First-principles data

Task: estimate the transition-state theory on optB88-vdW//r²SCAN+rVV10 result for the reaction [C4H7O2]* + Mo(CO)6 → [C4H7O2]Mo(CO)5* + CO at a full inhibitor layer of butanoic acid (bound by nPrCOOH → C4H7O2* + ½ H2; 5.6 per nm²) on clean (100) surface of TiN (lateral cell area 1.78 nm², under 10 Pa of gas) (remark: not checked against measurements; from a constrained structure, not a true saddle; with estimated vibrations).
Answer: log10 k_fwd (k_fwd in s⁻¹, adsorbed reactant) at 250 °C -49.6

Task: estimate the rev-vdW-DF2//r²SCAN+rVV10 result for the reaction Ru(dmbd)(CO)3 → Ru(dmbd)(CO)2* + CO (Ru(dmbd)(CO)3 = tricarbonyl(2,3-dimethylbutadiene)ruthenium) on chlorinated m-HfO2(-111) (2.3 terminal Cl/nm², 6.9 bridging Cl/nm²) (cell footprint 1.31 nm²) (remark: not checked against measurements; includes the strain of a crowded layer).
Answer: energy change of reaction from isolated reactants to adsorbed products 0.90 eV, reaction energy between isolated reactants and isolated products 1.07 eV and energy of desorption of the volatile product 0.17 eV

Task: estimate the r²SCAN+rVV10 result for HfCl4 adsorbed on alpha-cristobalite SiO2(101) with 4.9 surface OCH3 sites/nm² (cell footprint 1.63 nm²) (remark: not checked against measurements).
Answer: molecular adsorption energy, E(surface + molecule) − E(surface) − E(molecule) -1.07 eV

Task: estimate the rev-vdW-DF2//r²SCAN+rVV10 result for the reaction MoO2(acac)2 → C10H13MoO6* + H* (by C-H scission; MoO2(acac)2 = bis(acetylacetonato)dioxomolybdenum) at a full inhibitor layer of acetic acid (bound by AcOH → C2H3O2* + ½ H2; 7.4 per nm²) on pristine W(110) (cell footprint 1.48 nm²) (remark: not checked against measurements; from a constrained structure, not a true saddle; the inhibitors move aside, over an unknown barrier).
Answer: ΔETS (vs. separated reactants) 3.35 eV, activation barrier relative to the adsorbed state 4.06 eV and transition-state energy difference between the inhibited and uninhibited surfaces (inhibited − uninhibited, each at its best site) 8.77 eV

Task: estimate the transition-state theory on r²SCAN+rVV10 result for the reaction [C6H5O]* + HfCl4 → Cl* + [C6H5O]HfCl3 at a full inhibitor layer of phenol (bound by phenol → C6H5O* + ½ H2; 4.7 per nm²) on pristine Cu(111) (lateral cell area 1.48 nm², under 10 Pa of gas) (remark: not checked against measurements; with estimated vibrations).
Answer: Arrhenius activation energy of the gaseous product's desorption step, 250 °C 0.77 eV, log10(A_des / s⁻¹) for the gaseous product at 250 °C 18.4 and log10(k_des/s⁻¹) of the gaseous product at 250 °C 10.9

Q: What does transition-state theory on rev-vdW-DF2//r²SCAN+rVV10 give for tris(acetylacetonato)rhodium adsorbed on a full inhibitor layer of aniline (bound by aniline → C6H6N* + ½ H2; 1.9 per nm²) on bare Ru(0001) (1.57 nm² cell) (remark: not checked against measurements; with estimated vibrations)?
A: The Arrhenius parameter Ea of molecular desorption at 250 °C is 0.71 eV, the log10 of the molecular desorption rate constant in s⁻¹ at 150 °C is 10.3, the log10 of the molecular desorption rate constant in s⁻¹ at 250 °C is 11.9 and the log10 of the molecular desorption rate constant in s⁻¹ at 350 °C is 13.0.